crystal  symmetry  system  lab value  method  remark  result
TaFeAs  Pnma  -  -  GGA-PBE  -  unit-cell parameter a 6.292 Å; b lattice parameter 3.754 Å; c-axis length 7.110 Å
AlYO3  P3m1  at 4 GPa  -  GGA-PBEsol  without LO-TO splitting  highest phonon wavenumber at q = 0 (without LO–TO splitting) 721 cm^-1
monoclinic ordered AlSe0.25S0.75  Pm  -  -  GGA-PBEsol  -  directionally averaged hole effective mass (harmonic mean) 0.853 m_0; Voigt–Reuss–Hill shear modulus 15.08 GPa; aggregate Young's modulus Y (VRH) 38.91 GPa; VRH Poisson's ratio 0.290; longitudinal sound speed in the polycrystalline material 4.513 km/s
trigonal C4 Nb4 Ta3 W1  P3m1  -  -  r²SCAN  -  density of electronic states g(E) within roughly 0.4 eV on either side of the Fermi level 0.342 states/eV per atom
tetragonal Mg2 O6 Ti1 Zr1  P4/mmm  -  -  SevenNet-l3i5 (machine-learned potential)  -  min. optical phonon freq. at Γ (imag. as negative) -307.0 cm^-1
pyrolusite (MnO2)  -  at a pressure of 5 GPa  MnO2 (pyrolusite (β), P42/mnm) at ambient pressure: density 5.06 g/cm³ (pure material); MnO2 (pyrolusite (β, rutile type), P42/mnm) at ambient pressure: a = 4.39, c = 2.87 Å  GGA-PBE  -  unit-cell parameter a 4.430 Å; c-axis length 2.881 Å; density 5.107 g/cc; mean nearest-neighbour distance 1.889 Å; average distance from the Mn site to its 6 nearest neighbors 1.896 Å
HfTiS4  -  sheet  -  r²SCAN  -  ionization energy 6.42 eV
orthorhombic Br1 I2 Pb1 Rb1  Pmmm  initialized in the P21/m phase  -  PET-OMat-S (machine-learned potential)  -  ΔH_f -1.16 eV atom⁻¹
trigonal Cd2 F6 Mg1  P-3m1  -  -  LDA (VWN)  -  m_e* 0.44 m_0
tetragonal Nb1 O4 Zr1  P-4m2  (001) plane strained biaxially by -1.5%  -  GGA-PBEsol  doubtful: the average over energy may be far from the value at the Fermi level itself, and can even change the other way  density of electronic states g(E) within roughly 0.2 eV on either side of the Fermi level 0.643 states/eV per atom
trigonal Hf1 N2 W1  P-3m1  -  -  GGA-PBE  doubtful: it includes the strain energy of another functional's geometry  ΔH_f -0.76 eV atom⁻¹
rhombohedral ordered NiGe0.25Si0.75  R3  (10-10) plane strained biaxially by +1.5%  -  GGA-PBE  -  cell volume per atom 12.2 A^3/atom
rhombohedral ordered Ge2.5Si0.5N4  R-3m  (11-20) plane strained biaxially by +1.5%  -  GGA-PBE  -  strain component in the direction normal to (11-20) -0.548 %
rhombohedral Ga1 Ge2 V1  R3m  at a pressure of 2 GPa  -  PBE+D3(BJ)  -  cell volume per atom 15.9 A^3/atom
antiperovskite Y3InC  -  (110) plane strained biaxially by +1.2%  -  PET-OMat-S (machine-learned potential)  -  min. optical phonon freq. at Γ (imag. as negative) 89.59 cm^-1
rhombohedral B1 Ga1 N1 Sb1  R3m  -  -  rev-vdW-DF2  -  ΔH_f 0.04 eV atom⁻¹
rhombohedral Na1 S2 Zr1  R3m  -  -  PET-OMat-S (machine-learned potential)  -  single-crystal elastic constant C44 21.74 GPa; VRH Poisson's ratio 0.279; longitudinal sound speed in the polycrystalline material 5.190 km/s; polycrystalline shear wave velocity 2.872 km/s; θ_D from elastic constants 349.3 K
zinc-blende GaP  F-43m  -  electron mass 0.34 m_e (300 K, optical)  GGA-PBE  -  m_e* 0.31 m_0
monoclinic Cd3 Mg3 S4 Se2  Cm  -  -  SevenNet-l3i5 (machine-learned potential)  -  ΔH_f -0.90 eV atom⁻¹
monoclinic Al1 Ga1 P2 S8  C2  -  -  LDA  -  directionally averaged hole effective mass (harmonic mean) 0.660 m_0
hexagonal C1 Ti1  P63/mmc  -  -  LDA  -  density of electronic states g(E) within roughly 0.2 eV on either side of the Fermi level 0.127 states/eV per atom
trigonal Mo1 N2 Zr1  P-3m1  -  -  GGA-PBE  -  unit-cell parameter a 2.967 Å; c-axis length 5.830 Å; density 8.040 g/cc; mean nearest-neighbour distance 2.226 Å
orthorhombic ordered SnS1.5Se0.5  Imm2  -2.4% uniaxial strain parallel to [100]  -  r²SCAN  -  cell volume per atom 24.2 A^3/atom
rhombohedral ordered Mg0.4Zn0.6O  R3m  (0001) plane strained biaxially by +0.8%  -  GGA-PBEsol  -  strain component in the direction normal to (0001) -0.615 %
Zn4SSe3  Pm  -  -  GGA-PBEsol  -  calculated bandgap 1.38 eV
orthorhombic Ag2 Au1 Sn3  Fmm2  -3% uniaxial strain parallel to [100]  -  PET-OMAD-S (machine-learned potential)  -  energy relative to the unstrained structure 3.214 meV atom⁻¹; uniaxial stress (tension positive) -1.658 GPa
monoclinic Al1 Ga1 Li2 O4  C2/m  (001) in-plane biaxial strain of +3%, no out-of-plane cell relaxation  -  GGA-PBE  -  mean nearest-neighbour distance 2.005 Å; smallest first-neighbour distance of oxygen 1.936 Å; longest O bond length in the first coordination shell 2.248 Å
MgZnZr4O10  Amm2  -  -  SevenNet-0 (machine-learned potential)  -  Voigt–Reuss–Hill shear modulus 49.25 GPa; aggregate Young's modulus Y (VRH) 132.4 GPa; VRH Poisson's ratio 0.344; longitudinal sound speed in the polycrystalline material 6.743 km/s; polycrystalline shear wave velocity 3.288 km/s; θ_D from elastic constants 456.3 K
W4S7Se  P3m1  -0.5% biaxial strain in the (0001) plane  -  GFN1-xTB (tight binding)  doubtful  m_e* 0.63 m_0
trigonal Ga1 In1 P1 Sb1  P3m1  in the unit cell of InGaAsSb  -  GGA-PBE  -  calculated bandgap 0.00 eV
tetragonal O6 Pb2 Sn1 Ti1  P4/mmm  -  -  GGA-PBE  doubtful  directionally averaged hole effective mass (harmonic mean) 0.528 m_0
Hf2Au  I4/mmm  +1.5% biaxial strain in the (001) plane  -  WC  -  density of electronic states g(E) within roughly 0.2 eV on either side of the Fermi level 0.399 states/eV per atom; average electron speed at the Fermi level 4.460 10⁵ m/s; energy relative to the unstrained structure 4.276 meV atom⁻¹; mean in-plane normal stress in the tension-positive convention 2.185 GPa